Calculated properties

## aqueous conversion of [TiO(C2H4O2)(OH)2]²⁻ (distorted square pyramidal, singlet, ligand bound by 2 alcohol O) to [Ti(C2H4O2)(OH)4]²⁻ (octahedral, singlet, ligand bound by 2 alcohol O), balanced by liquid water; ligand, in any protonation state: ethylene glycol
LC-ωPBE-D3(BJ)/SMD//B3LYP-D4 with no outer waters results
remark: not checked against measurements
change in standard Gibbs free energy at 25 °C: 16.3 kJ/mol

## aqueous conversion of [Sc(C4H5O6)(H2O)6]²⁺ (dodecahedral, singlet, ligand bound by 1 alcohol OH and 1 carboxyl O, protonated at alcohol O, carboxyl O and coordinated alcohol O) to [Sc(C4H5O6)(H2O)7]²⁺ (square antiprismatic, singlet, ligand bound by 1 carboxyl O, protonated at alcohol O ×2 and carboxyl O), balanced by liquid water; ligand, in any protonation state: L-tartrate
ωB97M-V/SMD//B3LYP-D4 with 12 explicit outer waters and a learned potential's vibrations results
remark: not checked against measurements; unsure by about 10 kJ/mol
change in standard Gibbs free energy at 25 °C: 1.0 kJ/mol

## aqueous conversion of [Hf(H2PO4)2(H2O)6]²⁺ (dodecahedral, singlet, ligand bound by 2 phosphoryl O, protonated at phosphoryl O ×4) to [Hf(H2PO4)2(H2O)5]²⁺ (square antiprismatic, singlet, ligand bound by 3 phosphoryl O, protonated at phosphoryl O ×4), balanced by liquid water; ligand, in any protonation state: phosphate
PBE0-D3(BJ)/SMD//B3LYP-D4 with no outer waters results
remark: not checked against measurements
change in standard Gibbs free energy at 25 °C: 1.1 kJ/mol

## aqueous conversion of [Ba(C6H6O7)(H2O)8] (distorted bicapped square antiprismatic, singlet, ligand bound by 1 alcohol OH and 1 carboxyl O, protonated at carboxyl O and coordinated alcohol O) to [Ba(C6H6O7)(H2O)7] (capped square antiprismatic, singlet, ligand bound by 2 carboxyl O, protonated at alcohol O and carboxyl O), balanced by liquid water; ligand, in any protonation state: citrate
LC-ωPBE-D3(BJ)/SMD//B3LYP-D4 with no outer waters results
remark: not checked against measurements
change in standard Gibbs free energy at 25 °C: -25.6 kJ/mol

## aqueous conversion of [Sn(CH2N5)(CH3N5)(OH)] (trigonal pyramidal, singlet, ligand bound by 2 ring N, protonated at ring N) to [Sn(CH2N5)2(H2O)3] (square pyramidal, singlet, ligand bound by 2 ring N), balanced by liquid water; ligand, in any protonation state: 5-aminotetrazolate
ωB97M-V/SMD//B3LYP-D4 with 12 explicit outer waters and a learned potential's vibrations results
remark: not checked against measurements; unsure by about 10 kJ/mol
change in standard Gibbs free energy at 25 °C: 28.0 kJ/mol

## aqueous conversion of [MoO3(HPO4)]²⁻ (tetrahedral, singlet, ligand bound by 1 phosphoryl O, protonated at phosphoryl O) to [MoO2(PO4)(OH)(H2O)]²⁻ (octahedral, singlet, ligand bound by 2 phosphoryl O), balanced by liquid water; ligand, in any protonation state: phosphate
LC-ωPBE-D3(BJ)/SMD//B3LYP-D4 with no outer waters results
remark: not checked against measurements
change in standard Gibbs free energy at 25 °C: 17.6 kJ/mol

## aqueous conversion of [Cu(C5HF6O2)(H2O)4]⁺ (octahedral, doublet, ligand bound by 2 carbonyl O) to [Cu(C5HF6O2)(H2O)2]⁺ (square planar, doublet, ligand bound by 2 carbonyl O), balanced by liquid water; ligand, in any protonation state: hexafluoroacetylacetonate
r²SCAN-D4/SMD//B3LYP-D4 with no outer waters results
remark: not checked against measurements
change in standard Gibbs free energy at 25 °C: 16.7 kJ/mol

## aqueous conversion of [WO2(H2PO4)2(OH)(H2O)]⁻ (distorted octahedral, singlet, ligand bound by 2 phosphoryl O, protonated at phosphoryl O ×4) to [WO(HPO4)(H2PO4)(OH)2]⁻ (octahedral, singlet, ligand bound by 3 phosphoryl O, protonated at phosphoryl O ×3), balanced by liquid water; ligand, in any protonation state: phosphate
r²SCAN-D4/SMD//B3LYP-D4 with no outer waters results
remark: not checked against measurements
change in standard Gibbs free energy at 25 °C: 26.2 kJ/mol

## the aqueous conversion of [Y(C6H5O2)(H2O)6]²⁺ (dodecahedral, singlet, ligand bound by 1 phenolic O and 1 phenolic OH, protonated at coordinated phenolic O) to [Y(C6H5O2)(H2O)5]²⁺ (capped trigonal prismatic, singlet, ligand bound by 1 phenolic O and 1 phenolic OH, protonated at coordinated phenolic O), balanced by liquid water; ligand, in any protonation state: catecholate
LC-ωPBE-D3(BJ)/SMD//B3LYP-D4 with no outer waters results
remark: not checked against measurements
change in standard Gibbs free energy at 25 °C: 0.4 kJ/mol

## the aqueous conversion of [Fe(NO3)(OH)(H2O)4] (octahedral, quintet, ligand bound by 1 O) to [Fe(NO3)(OH)(H2O)2] (trigonal bipyramidal, quintet, ligand bound by 2 O), balanced by liquid water; ligand, in any protonation state: nitrate
PBE0-D3(BJ)/SMD//B3LYP-D4 with no outer waters results
remark: not checked against measurements
change in standard Gibbs free energy at 25 °C: -5.9 kJ/mol

## the aqueous conversion of [Mn(C2H3O2)2(H2O)3] (distorted octahedral, sextet, ligand bound by 3 carboxyl O) to [Mn(C2H3O2)2(H2O)2] (octahedral, sextet, ligand bound by 4 carboxyl O), balanced by liquid water; ligand, in any protonation state: acetate
PBE0-D3(BJ)/SMD//B3LYP-D4 with no outer waters results
remark: not checked against measurements
change in standard Gibbs free energy at 25 °C: 2.5 kJ/mol

## the aqueous conversion of [Cd(C2H4NO2)2(H2O)2] (distorted octahedral, singlet, ligand bound by 2 amine N and 2 carboxyl O) to [Cd(C2H4NO2)2] (tetrahedral, singlet, ligand bound by 2 amine N and 2 carboxyl O), balanced by liquid water; ligand, in any protonation state: glycinate
r²SCAN-D4/SMD//B3LYP-D4 with no outer waters results
remark: not checked against measurements
change in standard Gibbs free energy at 25 °C: 12.5 kJ/mol

## aqueous conversion of [Te(C2H3O2)(OH)3(H2O)] (distorted square pyramidal, singlet, ligand bound by 1 carboxyl O) to [TeO(C2H4O2)(OH)2] (seesaw, singlet, ligand bound by 1 carboxyl O, protonated at carboxyl O), balanced by liquid water; ligand, in any protonation state: acetate
r²SCAN-D4/SMD//B3LYP-D4 with no outer waters results
remark: not checked against measurements
change in standard Gibbs free energy at 25 °C: -1.4 kJ/mol

## aqueous conversion of [Fe(C3H3O4)(H2O)5]⁺ (octahedral, quintet, ligand bound by 1 carboxyl O, protonated at carboxyl O) to [Fe(C3H3O4)(H2O)4]⁺ (octahedral, quintet, ligand bound by 2 carboxyl O, protonated at carboxyl O), balanced by liquid water; ligand, in any protonation state: malonate
ωB97M-V/SMD//B3LYP-D4 with no outer waters results
remark: not checked against measurements
change in standard Gibbs free energy at 25 °C: -4.9 kJ/mol

## aqueous conversion of [Mn(C3H3O4)(H2O)4]⁺ (octahedral, sextet, ligand bound by 2 carboxyl O, protonated at carboxyl O) to [Mn(C3H3O4)(H2O)5]⁺ (octahedral, sextet, ligand bound by 1 carboxyl O, protonated at carboxyl O), balanced by liquid water; ligand, in any protonation state: malonate
ωB97M-V/SMD//B3LYP-D4 with 12 explicit outer waters and a learned potential's vibrations results
remark: not checked against measurements; unsure by about 10 kJ/mol
change in standard Gibbs free energy at 25 °C: 3.0 kJ/mol

## aqueous conversion of [Hg(C2H3N3)2(H2O)3]²⁺ (distorted square pyramidal, singlet, ligand bound by 2 ring N, protonated at ring N ×2) to [Hg(C2H3N3)2(H2O)2]²⁺ (seesaw, singlet, ligand bound by 2 ring N, protonated at ring N ×2), balanced by liquid water; ligand, in any protonation state: 1,2,4-triazole
LC-ωPBE-D3(BJ)/SMD//B3LYP-D4 with no outer waters results
remark: not checked against measurements; a structure keeps a stray imaginary mode
change in standard Gibbs free energy at 25 °C: -17.1 kJ/mol

## aqueous conversion of [Ag(C2H3O2)2(H2O)]⁻ (T-shaped, singlet, ligand bound by 2 carboxyl O) to [Ag(C2H3O2)2]⁻ (linear, singlet, ligand bound by 2 carboxyl O), balanced by liquid water; ligand, in any protonation state: acetate
ωB97M-V/SMD//B3LYP-D4 with 12 explicit outer waters and a learned potential's vibrations results
remark: not checked against measurements; unsure by about 10 kJ/mol
change in standard Gibbs free energy at 25 °C: 6.0 kJ/mol

## the aqueous conversion of [Hf(C3H2O4)(OH)(H2O)5]⁺ (square antiprismatic, singlet, ligand bound by 2 carboxyl O) to [Hf(C3H2O4)(OH)(H2O)3]⁺ (octahedral, singlet, ligand bound by 2 carboxyl O), balanced by liquid water; ligand, in any protonation state: malonate
PBE0-D3(BJ)/SMD//B3LYP-D4 with no outer waters results
remark: not checked against measurements
change in standard Gibbs free energy at 25 °C: -23.5 kJ/mol